decomposition of adsorbed CH2C to adsorbed CH2 and adsorbed atomic carbon on Al-terminated RuAl(100) by RPBE//rev-vdW-DF2 (remark: not checked against measurements) -> reaction energy (each species adsorbed separately) 0.34 eV
amorphous In-Ga-Zn oxide (In:Ga:Zn = 1:3:6), O atom (bonded to 1 In, 1 Ga and 2 Zn; 2.72 Å from the defect) at interstitial H (charge +1; as a hydroxyl; nearest metals Zn at 2.4 Å, Ga at 2.4 Å, Ga at 2.5 Å, Ga at 2.5 Å and Zn at 2.6 Å) by LAK on r²SCAN geometries (remark: such values missed their lab check; a learned potential made the glass; includes a lasting rearrangement of the glass) -> quadrupole coupling C_Q of ¹⁷O 2.25 MHz
amorphous InGaZnO4, O atom (bonded to 1 In, 1 Ga and 1 Zn; 2.87 Å from the defect) at an O vacancy holding one H (charge -1; as H on metal; the missing O was bonded to 3 In and 1 Ga; nearest metals In at 1.6 Å, In at 1.8 Å, In at 2.2 Å, Zn at 3.5 Å and Ga at 3.6 Å) by r2SCAN (remark: not checked against measurements; a learned potential made the glass; metals trap two of the electrons, and in HSE06 such forms are almost never as stable as charge +1; without the cell's charged background, about 0.2 eV higher per unit of positive charge; with the core hole its sign may differ) -> initial-state O 1s binding-energy shift (relative to its element's mean in the defect-free film) -0.13 eV, initial-state O 1s binding-energy shift (relative to the same atom without the defect) 0.25 eV
BH2OH adsorbed on the Mo(321) surface by detailed balance with unit sticking on RPBE//rev-vdW-DF2 (remark: the same calculation in rev-vdW-DF2 missed its lab check on binding energies) -> log10 of the desorption rate constant in s⁻¹ (200 °C) 3.9, log10 of the desorption rate constant in s⁻¹ (300 °C) 6.3, log10 of the desorption rate constant in s⁻¹ (400 °C) 7.9
clean Cu(111), O atom (bonded to S, and to Cu of the surface) of intact adsorbed MeSO3H, θ = 1.14 nm⁻² by RPBE ΔSCF on r²SCAN+rVV10 geometries (remark: its lab check passed, but had no case like this) -> core-level O 1s binding energy (from the Fermi level, calibrated to one measured line) 532.13 eV
a-Nb2O5, one Ne atom, energetically preferred site in one glass model, centered 2.75 Å from the nearest atom of the unperturbed network, closest approach Ne–O at 2.81 Å, guest at rest by r²SCAN+rVV10 (remark: a learned potential made the glass) -> harmonic wavenumber of the guest with the glass held still (highest mode) 130 cm-1, harmonic wavenumber of the guest with the glass held still (2nd highest mode) 90 cm-1, harmonic wavenumber of the guest with the glass held still (3rd highest mode) 70 cm-1
Cl at the asymmetric 104° grain boundary (2 -3 5)/(-1 0 -1) in MnP-type NiSi, lowest-energy configuration found, 3.16 solute atoms/nm² by LAK + Landauer transport (remark: the same calculation in r2SCAN missed its lab check on pure metals' clean boundaries; the solute changed the boundary's structure; a lower structure may exist; may not be converged) -> specific resistance added to the clean boundary's 0.42 fΩ m², specific resistance 2.43 fΩ m², mean electron reflection probability (incident from the (2 -3 5) grain) 57.7 %, mean electron reflection probability (incident from the (-1 0 -1) grain) 60.6 %, Landauer conductance per area 0.2432 ×10¹⁵ S/m²
H-covered Si(001)-2×1 with rebonded SB steps, reaction Si2H6(g) + H* → SiH3* + SiH4(g) (exchange with a surface group; the molecule's Si atom gives one of its own H atoms to the leaving group, and takes the surface's) at a surface Si atom that is rebonded to a step, 4.73 nm² cell by ωB97M-V//r²SCAN+rVV10 with a CCSD(T) cluster correction (remark: not checked against measurements) -> activation barrier (from the adsorbed state) 2.03 eV, transition-state energy (relative to the separated reactants) 1.50 eV, reverse barrier (from the adsorbed products) 2.11 eV, overall barrier (largest rise from any state to a later one, desorption included) 2.03 eV
cleavage of the Si-N bond in Si(NH2)3-NH2 (Si3N4 cluster model) by aqueous HF in the presence of H3PO4, associative route in 1 M pre-associated etchant with 3 extra explicit solvent waters, an alternative to the lowest-lying route located by ωB97M-V/C-PCM//B3LYP-D4 (remark: this method missed its lab check; ωB97M-V's Si-N barriers are far below those from measured etch rates) -> Gibbs energy barrier at 25 °C (largest rise from the reactants or any minimum reached first) 102.8 kJ/mol
Ge, S_i migration, path: the lowest for long-range travel, charge 0 by DD-r²SCAN (remark: the same calculation in r2SCAN missed its lab check) -> lowest principal value of the saddle's elastic dipole less the ground state's orientation average (positive if it expands the crystal) -3.0 eV, middle principal value of the saddle's elastic dipole less the ground state's orientation average (positive if it expands the crystal) -0.4 eV, highest principal value of the saddle's elastic dipole less the ground state's orientation average (positive if it expands the crystal) 8.7 eV
bare TiN(100) surface, reaction [C5H7O2]* + MoOCl4 → Cl* + [C5H7O2]MoOCl3* at a full inhibitor layer of acetylacetone (enol) (bound by Hacac → C5H7O2* + ½ H2; 3.4 per nm²), 1.78 nm² supercell by r²SCAN+rVV10 (remark: not checked against measurements; the top may be a constrained point on the way into the layer) -> transition-state energy (relative to the separated reactants) -0.56 eV
Zr-alloyed anatase TiO2 with 4 Zr on the Ti sublattice per 8 formula units, single SQS, relaxed to zero stress by PBEsol (remark: the same calculation in r2SCAN+rVV10 missed its lab check; these methods wrongly put other TiO2 phases below rutile) -> energy relative to the rutile phase -78.2 meV per formula unit